With PET-MAD-S 1.6 (machine-learned potential), we obtain for MoO6Zn3 (No. 146) (+2% biaxial strain in the (0001) plane) a total energy per atom referenced to zero strain of 5.092 meV per atom and a mean in-plane stress (negative in compression) of 1.508 GPa.
With PBEsol, we obtain for MgO6TeZr (No. 149) (+2% biaxial strain in the (11-20) plane) a total energy per atom referenced to zero strain of 4.847 meV per atom and a mean in-plane stress (negative in compression) of 3.030 GPa.
With PET-MAD-S 1.6 (machine-learned potential), we obtain for L12 CdPt3 (+0.8% biaxial strain in the (001) plane) a total energy per atom referenced to zero strain of 0.932 meV per atom and a mean in-plane stress (negative in compression) of 1.115 GPa.
Calculations on cubic Na3Sb (+1% uniaxial strain along [001]) with r2SCAN yield a total energy per atom referenced to zero strain of 0.002 meV per atom and an applied uniaxial stress (σ > 0 for tension) of 0.029 GPa.
With N12, we obtain for STeZn2 (No. 156) (+1.5% uniaxial strain along [0001]) a total energy per atom referenced to zero strain of 1.499 meV per atom and an applied uniaxial stress (σ > 0 for tension) of 1.558 GPa.
Calculations on GaBNAs (P-6m2) (+0.5% biaxial strain in the (0001) plane) with PET-OMAD-S+D3(BJ) (machine-learned potential) yield a total energy per atom referenced to zero strain of 1.218 meV per atom and a mean in-plane stress (negative in compression) of 2.550 GPa.
Calculations on N2W (No. 187) (-2.4% biaxial strain in the (10-10) plane) with WC yield a total energy per atom referenced to zero strain of 31.76 meV per atom and a mean in-plane stress (negative in compression) of -22.86 GPa.
Calculations on CdZn3W4O16 (P2) (-1% biaxial strain in the (100) plane) with r2SCAN yield a total energy per atom referenced to zero strain of 1.597 meV per atom and a mean in-plane stress (negative in compression) of -2.325 GPa.
With PBEsol, we obtain for Ba2Br2MgS2 (No. 139) (+2% biaxial strain in the (100) plane, other dimensions held) a total energy per atom referenced to zero strain of 6.248 meV per atom and a mean in-plane stress (negative in compression) of 1.671 GPa.
Calculations on AlNbO4 (No. 109) (+1.5% shear strain between [001] and [100]) with PBEsol yield a total energy per atom referenced to zero strain of 0.792 meV per atom and a τ_shear of 1.641 GPa.
With rVV10, we obtain for Ge8PbSn3 (No. 156) (-1.5% biaxial strain in the (11-20) plane) a total energy per atom referenced to zero strain of 3.483 meV per atom and a mean in-plane stress (negative in compression) of -1.233 GPa.
With LDA, we obtain for Ga2NP (No. 160) (+3% biaxial strain in the (0001) plane, other dimensions held) a total energy per atom referenced to zero strain of 21.18 meV per atom and a mean in-plane stress (negative in compression) of 6.873 GPa.